DFT results

Q: What does PBE give for tetragonal AsPSn2 in P4/mmm (remark: doubtful: it includes the strain energy of another functional's geometry)?
A: The alloy formation enthalpy from the Fm-3m parent compounds SnP and SnAs is 14.39 meV atom⁻¹.